According to r²SCAN+rVV10, cubic rocksalt (B1) GaN with lithium and niobium substituting 8.33% and 8.33% of the cations, respectively (cell and ions relaxed to zero stress, single Ga₄₀Li₄Nb₄N₄₈ SQS cell) (remark: this method missed its lab check) has an energy relative to the wurtzite-type (B4) structure of 543.5 meV per formula unit.

At the transition-state theory on r²SCAN-D4//PBE0-D3(BJ) level, the gas-phase reaction Bi(OiPr)3 → BiH(OiPr)2 + Me2CO (remark: not checked against measurements) shows a log10 of the high-pressure-limit rate constant in s⁻¹ at 200 °C of -0.9, a log10 of the high-pressure-limit rate constant in s⁻¹ at 300 °C of 1.7 and a log10 of the high-pressure-limit rate constant in s⁻¹ at 400 °C of 3.6.

At the RPBE//rev-vdW-DF2 level, CHC(CH)N/Mo(111) (remark: the same calculation in rev-vdW-DF2 missed its lab check) shows a formation energy taking CH₄(g), NH₃(g) and H₂(g) as reference states of 3.79 eV.

At the rev-vdW-DF2 level, an AbA BcB CaC AbA homostructure of 4 MoSe₂ monolayers (stacking listed bottom to top, anions in uppercase) (remark: not checked against measurements) shows a separation of the closest atomic planes of layers 1 and 2 (numbered bottom to top) of 3.154 angstrom, a separation of the closest atomic planes of layers 2 and 3 (numbered bottom to top) of 3.154 angstrom and a separation of the closest atomic planes of layers 3 and 4 (numbered bottom to top) of 3.154 angstrom.